Computed values

Crystal  Space group  Method  Enthalpy of formation [eV per atom]
Zr2CSi  #59  MACE-MPA-0 (machine-learned potential)  -0.63
Y2ScBN4  #25  PBE  -0.86